First-principles data

Task: estimate the vdW-DF result for C5H5BO4 in P21/c (+2.4% biaxial strain in the (001) plane, other dimensions held).
Answer: hole effective mass (harmonic mean over directions) 2.882 m0

Q: What does SCAN+rVV10 give for KSbSr in P6₃/mmc, hexagonal?
A: The hole effective mass (harmonic mean over directions) is 0.183 m0.

Q: What does r²SCAN give for Cu4CoSi2S7 in C2 (remark: not the ground state)?
A: The hole effective mass (harmonic mean over directions) is 0.614 m0 and the maximum local spin moment is 2.307 μB.

Task: estimate the GAM result for AgSeTeY in R3̄m, rhombohedral (at the lattice parameters of LaAgSeTe).
Answer: hole effective mass (harmonic mean over directions) 0.771 m0

Q: What does PBEsol give for AlBaGeH in P3m1, trigonal (+1% [0001] uniaxial strain)?
A: The hole effective mass (harmonic mean over directions) is 0.583 m0, the strain energy is 0.275 meV per atom and the σ_uniaxial (tensile > 0) is 0.536 GPa.

Task: estimate the r²SCAN result for Cl₃Cs in R3̄m, rhombohedral.
Answer: hole effective mass (harmonic mean over directions) 2.154 m0, c11 11.35 GPa, c12 8.45 GPa, c13 6.37 GPa and c33 11.04 GPa

Task: estimate the r²SCAN result for AlCuSSe in C2/m, monoclinic.
Answer: hole effective mass (harmonic mean over directions) 0.643 m0

Q: What does r2SCAN+D3(BJ) give for C₂Cl₁₆Si₆ in P1̄, triclinic (at 3 GPa) (remark: doubtful)?
A: The hole effective mass (harmonic mean over directions) is 2.628 m0.

Task: estimate the PBEsol+D3 result for ordered Ga₀.₃₇₅Al₀.₆₂₅P₀.₁₂₅As₀.₈₇₅ in R3m, rhombohedral.
Answer: hole effective mass (harmonic mean over directions) 0.217 m0

Task: estimate the GLLB-SC result for C₃FN in P2₁/m, monoclinic (at 3 GPa).
Answer: hole effective mass (harmonic mean over directions) 3.172 m0

Task: estimate the TPSS result for Mg₃SSe₂ in P3m1, trigonal.
Answer: hole effective mass (harmonic mean over directions) 0.812 m0

Q: What does r²SCAN give for Au₂Se₃Si in Cmc2₁, orthorhombic (at the lattice parameters of Ag₂SiSe₃) (remark: doubtful)?
A: The hole effective mass (harmonic mean over directions) is 0.871 m0.

Q: What does r2SCAN+D3(BJ) give for N in Immm (remark: doubtful)?
A: The hole effective mass (harmonic mean over directions) is 5.696 m0.

Q: What does LDA give for BrH₂La in R3̄m, rhombohedral?
A: The hole effective mass (harmonic mean over directions) is 0.540 m0.

Q: What does rSCAN give for m-hafnia ([010], [001] shear strain component = +4.5%) (remark: doubtful)?
A: The hole effective mass (harmonic mean over directions) is 2.556 m0.

Task: estimate the rev-vdW-DF2 result for PSeSn in Pnna, orthorhombic (biaxially strained by -2% in the (001) plane) (remark: doubtful).
Answer: hole effective mass (harmonic mean over directions) 0.509 m0

Q: What does HSE06 give for potassium tetratitanate in C2/m, monoclinic (+1.2% [010] uniaxial strain) (remark: doubtful)?
A: The hole effective mass (harmonic mean over directions) is 4.544 m0.

Q: What does r²SCAN give for ordered Cd₀.₈Zn₀.₂S in R3m, rhombohedral (biaxially strained by +0.8% in the (0001) plane)?
A: The hole effective mass (harmonic mean over directions) is 0.390 m0, the strain energy is 0.812 meV per atom and the mean in-plane normal stress in the tension-positive convention is 0.813 GPa.

Q: What does WC give for Li2HgGeS2Se2 in Fmm2 (+2% biaxial strain in the (001) plane, other dimensions held) (remark: doubtful)?
A: The hole effective mass (harmonic mean over directions) is 1.073 m0.

Q: What does PBEsol give for ordered Mg₀.₅Zn₁.₅PbTe₃ in P3m1, trigonal (at the lattice parameters of MgHg₂Zn₃Te₆) (remark: doubtful: the gap is so narrow that the bands may be inverted)?
A: The hole effective mass (harmonic mean over directions) is 0.389 m0.

Task: estimate the r2SCAN+D3(BJ) result for Mg2V2O7 in P-1 (+3% biaxial strain in the (001) plane, other dimensions held).
Answer: hole effective mass (harmonic mean over directions) 3.465 m0

Q: What does LDA give for CS14 in R-3m (at 1.5 GPa)?
A: The hole effective mass (harmonic mean over directions) is 2.624 m0.

Task: estimate the rev-vdW-DF2 result for C10F8 in P21/c.
Answer: hole effective mass (harmonic mean over directions) 6.577 m0

Task: estimate the r2SCAN+D3(BJ) result for C16H6F4N2O2 in P21/c (at 6 GPa) (remark: doubtful).
Answer: hole effective mass (harmonic mean over directions) 2.494 m0